Computed values

formula; symmetry; system; method; remark; result
LiLuO2(001) surface; I41/amd, tetragonal; -; r2SCAN; -; surface energy 0.88 J/m2
Mg solute in Cu under +0.6 GPa at T = 505 °C; -; -; our DFT code (LDA); positive pressure is hydrostatic tension; "exchange barrier 0.325 eV; solute's relaxation volume 5.07 Å³; attempt frequency 6.17 THz; log10 of the solute's D in cm²/s -14.95"
ilmenite-type magnesium metatitanate; -; -; r2SCAN+rVV10, averaged at 300 K; -; mean hole mass 3.97 mₑ
delafossite CuO2Sm; -; interstitial oxygen (O_i); r2SCAN; 4f moments left out; "binding energy of one added O atom 0.95 eV; volume that one added O atom takes up 1.2 Å³; change of the cell's net moment with one O atom added 2 μB; size of the change of volume on adding one O atom 1.2 Å³"
PrCo2Ga7; I4/mmm; (001) surface; learned potential, on a structure that it relaxed and DFT didn't; -; "adsorption energy of C by a learned potential, on a structure that it relaxed and DFT didn't 3.02 eV; adsorption energy of CH3 by a learned potential, on a structure that it relaxed and DFT didn't 0.55 eV; adsorption energy of C less that of CH3 by a learned potential, on a structure that it relaxed and DFT didn't 2.47 eV"
AlBe2LiO4; R-3m, rhombohedral; -; HSE06; -; computed least direct gap 9.02 eV
CaHfIr2(010) surface; Cmcm, orthorhombic; -; r2SCAN+rVV10; -; work function 3.29 eV
Hg in 4 nm of Ga22In14N36; -; -; VASP (HSE06 on PBE+U geometries); -; "log10 of the SRH lifetime -4.23 s; log10 of the internal quantum efficiency at 10 A/cm² 1.88 %"
ThUAl4; F-43m; -; PBE; -; formation energy -0.24 eV/atom
TlAlSe2; I-4m2; -; HSE06+D3; -; magnetic moment 0.00 μB/atom
As3Pd4Te2(0001) surface; R3m, rhombohedral; -; learned potential, on a structure that it relaxed and DFT didn't; -; "adsorption energy of O by a learned potential, which relaxed the structure 2.27 eV; adsorption energy of OOH by a learned potential, which relaxed the structure 4.77 eV; adsorption energy of O less that of OOH by a learned potential, which relaxed the structure -2.50 eV"
BeKP; P4/nmm, tetragonal; -; HSE06; -; computed band gap 1.99 eV
Co3Sc2Si5; P4/mnc, tetragonal; -; r2SCAN; the magnetic order is undecided; "largest atomic moment 0.40 μB; magnetisation 0.00 T; size of the spin polarisation at Fermi level 0.0 %; lead of parallel spins over the best other order -2 meV per magnetic atom"
Au4Na2Y3; I4/mmm, tetragonal; -; r2SCAN+rVV10; -; "density 8.59 g/cm³; cohesive energy 4.06 eV/atom; states at Fermi level 0.459 per eV per atom"
BaN2Ta(10-14) surface; R-3m, rhombohedral; -; PBE; -; work function 1.66 eV
AsBaSe3; P21/c, monoclinic; -; r2SCAN+rVV10; -; formation energy -1.09 eV/atom
AsCaSi5Zn; P-3m1, trigonal; -; r2SCAN; -; "mean surface energy of the equilibrium shape 0.88 J/m²; share of the equilibrium shape on its main form of face 44 %; flatness of the equilibrium shape 1.8; elongation of the equilibrium shape 1; sphericity of the equilibrium shape 0.83; formation energy of a 5 nm particle -0.125 eV per atom"
Si: the Si(001) surface with 3 N and 2 O added, structure aabd9c; -; -; our DFT code (PBEsol); -; energy from the start 0.78 eV
PSeZr(001) surface; I4/mmm, tetragonal; -; r2SCAN+rVV10; -; surface energy 0.39 J/m2
10-micron 4H-Al3GaN4 layer with 8E15/cm³ doping; -; -; Golden-rule ionisation rates on PBE orbitals with energies corrected to HSE06; -; holes' ionisation threshold 5.83 eV
MnCu3; Pm-3m; -; r2SCAN; -; "largest atomic moment 3.94 μB; magnetisation 0.00 T; size of the spin polarisation at Fermi level 0.0 %; lead of parallel spins over the best other order -57.6 meV per magnetic atom"
Sc2CBr2; R-3m; -; HSE06; -; computed band gap 1.50 eV
Y2Ni2I; P-6m2; -; a learned potential, on slabs that it relaxed and DFT didn't; -; "mean surface energy of the equilibrium shape, from slabs that a learned potential relaxed and DFT didn't 0.82 J/m²; share of the equilibrium shape on its main form of face, from slabs that a learned potential relaxed and DFT didn't 47 %; flatness of the equilibrium shape, from slabs that a learned potential relaxed and DFT didn't 2.27; elongation of the equilibrium shape, from slabs that a learned potential relaxed and DFT didn't 1; sphericity of the equilibrium shape, from slabs that a learned potential relaxed and DFT didn't 0.85"
lanthanum nickel borocarbide; I4/mmm, tetragonal; -; r2SCAN; -; volume 11.6 Å³/atom